First-principles data

## amorphous oxide with a metal composition of In:Ga:Zn = 5:1:6, O atom (of those within 4 Å) whose 1s level changes most at an O vacancy (charge +2)
LAK with a full core hole on r²SCAN geometries results
remark: such values missed their lab check; a learned potential made the glass; some sites aren't minima in HSE06; some sites include a lasting rearrangement of the glass
shift of the centroid of the O K-edge absorption (relative to the same atom without the defect, mean over 28 sites): -0.12 eV
shift of the centroid of the O K-edge absorption (relative to the same atom without the defect, lowest of 28 sites): -0.66 eV
shift of the centroid of the O K-edge absorption (relative to the same atom without the defect, highest of 28 sites): 0.37 eV
scatter (1σ) of the shift of the centroid of the O K-edge absorption (over 28 sites): 0.25 eV
shift of the centroid of the O K-edge absorption (relative to the same atom without the defect, mean over the 3 sites where it's bonded to 2 In and 1 Zn): -0.18 eV
shift of the centroid of the O K-edge absorption (relative to the same atom without the defect, mean over the 3 sites where it's bonded to 4 In): -0.06 eV

## a-Ga-Zn-O (cation ratio Ga:Zn = 2:1), O atom (neighbours Ga at 1.87 Å (which has 4 O), Ga at 1.93 Å (3 O), Zn at 2.09 Å (5 O), Zn at 2.16 Å (4 O); 2.83 Å from the defect) at an O vacancy (charge +1; the missing O was bonded to 2 Ga and 1 Zn; nearest metals Ga at 1.9 Å, Zn at 2.2 Å, Ga at 2.7 Å, Ga at 3.1 Å and Ga at 3.3 Å)
LAK on r²SCAN geometries results
remark: a learned potential made the glass; this form is never the stable one in HSE06
net s spin on the atom (in its PAW sphere): 0.007 electrons
net p spin on the atom (in its PAW sphere): 0.052 electrons

## zircon-type ZrSiO4, H interstitial defect (H_i), charge 0, spin 1/2, about C1 symmetry, nucleus: Zr with 8 O at 2.16 to 2.34 Å and 1 H at 2.53 Å, with the most spin
hybrid DFT (HSE06) results
remark: this charge is never the stable one
net spin on the atom (in its Voronoi cell): 0.721 electrons
net s spin on the atom (in its PAW sphere): 0.064 electrons
net p spin on the atom (in its PAW sphere): -0.003 electrons
net d spin on the atom (in its PAW sphere): 0.575 electrons
net f spin on the atom (in its PAW sphere): 0.001 electrons

## amorphous oxide with a metal composition of In:Ga:Zn = 3:1:2, Zn atom (bonded to 4 O; 2.37 Å from the defect) at interstitial H (charge -1; as a hydroxyl; nearest metals Zn at 2.4 Å, Zn at 2.5 Å, Ga at 2.9 Å, Ga at 3.2 Å and In at 3.3 Å)
DFT (r2SCAN) results
remark: not checked against measurements; a learned potential made the glass; it may ionize in a larger cell; metals trap two of the electrons, and in HSE06 such forms are almost never as stable as charge +1; includes a lasting rearrangement of the glass; without the cell's charged background, about 0.2 eV higher per unit of positive charge; with the core hole its sign may differ
initial-state Zn 1s binding-energy shift (relative to its element's mean in the defect-free film): 0.13 eV
initial-state Zn 1s binding-energy shift (relative to the same atom without the defect): -0.12 eV

## Ni2Al3 in P-3m1, Ge dopant on an Al site (GeAl), most favorable crystallographically distinct site, rich conditions limited only by the pure elements or spontaneous vacancies, no other intermetallics or compounds included
DFT (r2SCAN) results
remark: not checked against measurements
solution energy (Ni-rich, Ge from bulk Ge): -0.59 eV
solution energy (Al-rich, Ge from bulk Ge): 0.48 eV

## rutile germanium oxide, H interstitial defect (H_i), q = +1, w/o free-carrier scattering, directional avg.
HSE06 (partly with r²SCAN force constants) + T-matrix and Boltzmann transport results
remark: the same calculation in r2SCAN missed its lab check on dopants that give free carriers; the defect's scattering is probably a little low
threshold defect concentration (lowering the lattice thermal conductivity at 300 K by 10%): 1.4e+20 cm⁻³

## ferroelectric LiNbO3 in R3c, Mn on Nb's site
DD-RSH-CAM results
remark: this charge state isn't settled
distance from the Mn atom to its nearest neighbour, O (charge -4): 2.07 Å
displacement of the Mn atom from the lattice site (charge -4): 0.05 Å

## clean monoclinic HfO2(001) slab, surface Hf atom (bonded to 4 O, and to N of the adsorbate; 0.8 Å below the adsorbate-free surface's top heavy atom) beside reacted SiMe3(NHSiMe3) (split into C3H10NSi (on Hf) and C3H9Si (on O)), adsorbed at a surface density of 0.95 × 10¹⁴ per cm²
r²SCAN ΔSCF on r²SCAN+rVV10 geometries results
remark: its lab check passed, but had no case like this; the surface is metastable, as it has a lower form; other products may be lower; less sure for a transition metal in a compound
core-level Hf 4f7/2 binding-energy shift (relative to the substrate's own line): -0.04 eV
initial-state part of the Hf 4f7/2 shift (relative to the substrate's own line): -0.14 eV
final-state (screening) part of the Hf 4f7/2 shift (relative to the substrate's own line): 0.10 eV

## Si2H6 adsorbate on Rh(211) predosed with 1.7 hfac per square nanometre, 1.78 nm² cell, hfac: hexafluoroacetylacetonate
optB88-vdW//rev-vdW-DF2 results
remark: the same calculation in rev-vdW-DF2 missed its lab check on clean surfaces; an adsorbed state may be short-lived; only a state on top of the layer, and a chemisorbed one may have been missed; it may split as it lands; the layer has a lower arrangement that the search missed
adsorption energy (negative if bound): -0.51 eV

## aqueous species Ce(C6H5O7)(OH)(H2O)4⁻, dodecahedral, doublet, ligand bound by 1 alcohol OH and 2 carboxyl O, protonated at coordinated alcohol O; ligand, in any protonation state: citrate
B3LYP-D4/C-PCM with 12 explicit outer waters results
mean bond length from Ce to the ligand's carboxyl O: 2.516 Å
mean bond length from Ce to the ligand's alcohol OH: 2.582 Å
mean bond length from Ce to hydroxide: 2.368 Å
mean bond length from Ce to water: 2.615 Å
number of hydrogen bonds donated to the outer waters: 7
number of hydrogen bonds accepted from the outer waters: 10

## O vacancy decorated with 2 H atoms near the amorphous Al2O3/amorphous SiO2 interface, 1.7 Å from interface 1 on the amorphous SiO2 side
hybrid DFT (HSE06) results
remark: one site in one model; the passivant doesn't stay bonded at the defect; includes a wider rearrangement of the stack; an unsure charge correction; not checked against measurements
binding energy (positive if bound) relative to 2 separate atoms of interstitial H 4.3 Å into the amorphous SiO2 (Fermi level at the VBM of amorphous Al2O3): -0.66 eV

## Aurivillius-phase SBT in Cmc21, C dopant on an O site (CO), Wyckoff 8b site, 1-fold coordinated by Ta, mean neighbour distance 1.89 Å
r²SCAN with HSE06 band edges results
remark: an unsure finite-size correction; the host's gap is unsure
transition level above valence band (+6/-2): 3.00 eV
transition level below conduction band (+6/-2): 0.76 eV

## α-germanium, Ag on a lattice site (AgGe), at the measured lattice, charge -2, spin 1/2, about Cs symmetry, nucleus: Ge with 3 Ge at 2.43 to 2.45 Å and 1 Ag at 2.48 Å, with the most spin
r²SCAN on HSE06 geometries results
remark: probably depends on the cell's size; sensitive to the k-mesh; the isotropic part lacks core polarization
isotropic ⁷³Ge hyperfine coupling a: -77.7 MHz
axial ⁷³Ge hyperfine coupling b (A∥ = a + 2b): -11.4 MHz

## α-cristobalite SiO2(101) surface with 4.9 single silanols/nm², etch step (*O)3SiF + HF(g) + H2O(g) → (*O)2SiF2 + *OH + H2O(g) (HF breaking the Si-O back bond, with H2O as the proton's relay; biaxially strained by -4%), simulation box with 1.50 nm² in-plane area
r²SCAN+rVV10 results
remark: not checked against measurements; a better way to the gas may need less
desorption energy of the gaseous product: 0.41 eV

## In_Hf near the a-HfO2/a-In3GaZn2O8 interface, site in the amorphous HfO2 film, 0.7 Å off interface 2, CN = 8 (O)
hybrid DFT (HSE06) results
remark: one site in one model; a metastable level; includes a wider rearrangement of the stack; involves a charge at which the stack's own anions bond to each other; this method missed its lab check
transition level above valence band of amorphous In3GaZn2O8 (+1/0): 1.21 eV
transition level below conduction band of amorphous In3GaZn2O8 (+1/0): 1.05 eV
transition level above valence band of amorphous HfO2 (+1/0): 1.17 eV
transition level below conduction band of amorphous HfO2 (+1/0): 4.38 eV

## amorphous InGaZnO4 generated with a cooling rate of 3 K/ps, O atom (bonded to 2 In and 1 Ga; 3.02 Å from the defect) at an O vacancy (charge 0; the missing O was bonded to 2 In and 2 Zn; nearest metals In at 1.9 Å, In at 1.9 Å, Zn at 2.2 Å, Zn at 2.3 Å and Ga at 3.4 Å)
DFT (r2SCAN) results
remark: not checked against measurements; a learned potential made the glass; with the core hole its sign may differ
initial-state O 1s binding-energy shift (relative to its element's mean in the defect-free film): 0.10 eV
initial-state O 1s binding-energy shift (relative to the same atom without the defect): 0.04 eV

## a Ge dangling bond (backed by three Ge) near the interface of GeO2 on Ge(001), 1.5 Å into the Ge from interface 2, total charge -1, reaction: Ge-H → bare Ge + H in a nearby bond
HISS results
remark: one path at one site in one model; the bonds that change differ from those named; not checked against measurements
energy of the transition state relative to the neutral passivated site alone and an electron at the conduction edge of Ge: 1.89 eV

## SiH2SiH2 on Ni-terminated δ-Ni2Si(100) (b < a < c setting) with 13.4 Si nm⁻² preadsorbed, slab area 1.05 × 10⁻¹⁴ cm² per cell
rev-vdW-DF2 results
remark: this method missed its lab check on clean surfaces; the surface itself rearranges
formation energy (against SiH4(g) and H2(g)): -0.99 eV
change in adsorption energy from the clean surface (positive if weaker): 1.52 eV

## zinc blende ZnS in F-43m, P dopant on a Zn site (PZn)
hybrid DFT (HSE06) results
remark: a charge may not be stable; the host's gap may be too narrow
transition level above valence band (-1/-2): 3.23 eV
transition level below conduction band (-1/-2): 0.15 eV

## monoclinic (P21/c) Hf0.5Zr0.5O2 with uncompensated vacancies on 1.56% of the O sites, clamped to the polar phase's (111) plane at 0% biaxial strain, in its own lowest orientation, one quasi-random Hf16Zr16O63 cell
r²SCAN+rVV10 results
remark: not checked against measurements; the monoclinic phase is strongly distorted
energy relative to the polar Pca21 film: 52.0 meV per formula unit

## O_i near the a-Al2O3/a-InGaZnO4 interface, depth of 4.4 Å in amorphous InGaZnO4 from interface 1, 2 O neighbor(s) in charge state +2, 2 Ga and 1 Zn neighbor(s) in charge state -2
HISS results
remark: one site in one model; includes a wider rearrangement of the stack; the defect moves or rebonds away from this site; not converged with the cell's size; the same calculation in HSE06 missed its lab check
effective correlation energy U (charge -1): -0.65 eV

## bare Si(100) in the p(2×2) buckled-dimer reconstruction, C atom (bonded to 3 H and N; one of 8 alike) of intact adsorbed Zr(NMe2)4, adsorbed at a surface density of 0.85 × 10¹⁴ per cm²
HSE06 ΔSCF on r²SCAN+rVV10 geometries results
remark: not checked against measurements
core-level C 1s binding-energy shift (relative to C bonded to 3 H and N in gaseous Zr(NMe2)4, a mean over 8 such atoms): 0.03 eV

## amorphous Ga-Zn oxide (Ga:Zn = 1:5), O atom (bonded to 4 Zn at 1.96 to 2.03 Å) (the 3rd highest in coupling of 3 such), defect-free, quenched sample 7
DFT (r2SCAN) results
remark: such values missed their lab check; a learned potential made the glass
quadrupole coupling C_Q of ¹⁷O: -2.59 MHz
field-gradient asymmetry η: 0.45

## θ-Al2O3 in C2/m, Mg on Al's site next to a vacancy of Al, charge -1, spin 3/2, on the Al site with 4 O at a mean 1.77 Å and the Al site with 6 O at a mean 1.93 Å, about Cs symmetry, nucleus: O with 3 Al at 1.89 to 1.91 Å and 1 O at 2.17 Å, 5.57 Å from the atom with the most spin
hybrid DFT (HSE06) results
remark: the ground state is unsure
principal ¹⁷O hyperfine value (smallest in size): 18.8 MHz
principal ¹⁷O hyperfine value (middle in size): 19.0 MHz
principal ¹⁷O hyperfine value (largest in size): -70.0 MHz
core-polarization part of the isotropic ¹⁷O hyperfine coupling: 25.1 MHz

## gaseous WH2Cl3, name: trichlorodihydridotungsten
G0W0@ωB97X-D3(BJ)//ωB97X-D3(BJ) results
remark: not checked against measurements; a structure keeps a stray imaginary mode
binding energy of occupied level 1 (counted from the highest, with levels of like energy grouped): 8.4 eV
binding energy of occupied level 2 (counted from the highest, with levels of like energy grouped): 10.3 eV
binding energy of occupied level 3 (counted from the highest, with levels of like energy grouped): 12.1 eV
binding energy of occupied level 4 (counted from the highest, with levels of like energy grouped): 12.7 eV
binding energy of occupied level 5 (counted from the highest, with levels of like energy grouped): 12.9 eV
binding energy of occupied level 6 (counted from the highest, with levels of like energy grouped): 13.2 eV

## S adsorbed on clean Mo(211), coverage 12.4 nm⁻², periodic surface cell, 0.97 nm² in area
r²SCAN+rVV10 results
remark: a rebuilt layer, which a real surface needn't reach; r2SCAN+rVV10's magnetism here may be an artefact; this method missed its lab check on level shifts
work function: 5.19 eV
change in work function from the unmodified surface: 0.99 eV

## a-Ga-Zn-O (cation ratio Ga:Zn = 1:1), O atom (bonded to 1 Ga and 3 Zn; 2.93 Å from the defect) at an O vacancy holding one H (charge +1; as H on metal; the missing O was bonded to 1 Ga and 3 Zn; nearest metals Ga at 1.9 Å, Zn at 2.1 Å, Zn at 2.7 Å, Ga at 2.8 Å and Zn at 3.1 Å)
HSE06 on r²SCAN geometries results
remark: such values missed their lab check; a learned potential made the glass
quadrupole coupling C_Q of ¹⁷O: 3.56 MHz

## MgZnSe2 in P-4m2, vanadium dopant on a Mg site, ordered phase of the alloy
DD-RSH-CAM results
remark: this method missed its lab check
highest stable charge: 1 e
lowest stable charge: 0.00 e

## an O vacancy near the interface of SiO2 on 4H-SiC(11-20), 1.2 Å into the amorphous SiO2 from interface 1, total charge 0, reaction: Si-Si + H2 → Si-H + H-Si
HISS + transition-state theory with a kT/h prefactor results
remark: one path at one site in one model; not checked against measurements
log10 of the zero-point-corrected forward rate per second (at 125 °C): -9.7
log10 of the zero-point-corrected forward rate per second (at 400 °C): -0.2
log10 of the zero-point-corrected reverse rate per second (at 125 °C): -16.1
log10 of the zero-point-corrected reverse rate per second (at 400 °C): -4.0

## amorphous In-Ga oxide (In:Ga = 1:2), H atom (neighbours Ga at 1.58 Å (which has 3 O), In at 2.36 Å (5 O); nearest O at 2.75 and 2.77 Å) at an O vacancy holding one H (charge -1; as H on metal; the missing O was bonded to 2 In and 1 Ga; nearest metals Ga at 1.6 Å, In at 2.4 Å, In at 2.5 Å, Ga at 3.2 Å and Ga at 3.4 Å)
DFT (r2SCAN) results
remark: such values missed their lab check, which had only other elements; a learned potential made the glass; metals trap two of the electrons, and in HSE06 such forms are almost never as stable as charge +1; includes a lasting rearrangement of the glass
quadrupole coupling C_Q of ²H: 0.078 MHz
field-gradient asymmetry η: 0.12

## gaseous Cu(PF3), name: (trifluorophosphine)copper
binary-encounter-Bethe (BEB) theory on G0W0 levels//ωB97X-D3(BJ) results
remark: not checked against measurements
peak total electron-impact ionization cross section: 10.5 Å²
electron energy at the peak of the ionization cross section: 104 eV

## wurtzite aluminium nitride, complex formed by a Hf dopant on an Al site and a C dopant on a N site (HfAl–CN), charge +1, spin 1/2, about C3v symmetry, nucleus: C with 3 Al at 1.97 Å and 1 Hf at 2.09 Å, part of the defect and with the most spin
hybrid DFT (HSE06) results
principal ¹³C hyperfine value (smallest in size): -3.15 MHz
principal ¹³C hyperfine value (middle in size): -3.15 MHz
principal ¹³C hyperfine value (largest in size): 174 MHz
core-polarization part of the isotropic ¹³C hyperfine coupling: -66.5 MHz